BEEF-vdW run on MgHfRuCu (F-43m) (remark: without LO-TO splitting) finished: highest optical phonon frequency at Γ = 284 cm^-1
r2SCAN run on Ge3Si (Pmma), (010) plane strained biaxially by +1.5% (remark: without LO-TO splitting) finished: highest optical phonon frequency at Γ = 396 cm^-1
PBEsol run on ScZrP2 (I41/amd) finished: ΔHf = -1.53 eV/atom
r2SCAN run on B7NAs6 (I-4m2) finished: ρ_calc = 5.119 g/cm^3, mean distance to the closest neighbouring atom = 1.999 Å, unit-cell edge length a = 3.288 Å, length of lattice vector c = 32.36 Å, average nearest-neighbor distance at the 4-coordinate As site = 2.040 Å
PBEsol run on RhNi2Sn (P4/mmm) finished: N(E) within ~0.2 eV of EF = 1.071 states/eV per atom, Fermi velocity averaged over the Fermi surface = 2.134 10⁵ m/s, spin polarization near the Fermi level = -19.19 %, Voigt–Reuss–Hill shear modulus = 84.60 GPa, E_Hill = 222.6 GPa, elastic constant C11 = 288.4 GPa
r2SCAN+D3(BJ) run on BaCu2S2 (I41/amd), (001) plane strained biaxially by -3% (remark: without LO-TO splitting) finished: highest optical phonon frequency at Γ = 399 cm^-1
PBEsol run on Ag4Al (Immm) (remark: without LO-TO splitting) finished: highest optical phonon frequency at Γ = 216 cm^-1
BLYP run on SnGe4 (R3m), at 6 GPa finished: N(E) within ~0.2 eV of EF = 0.054 states/eV per atom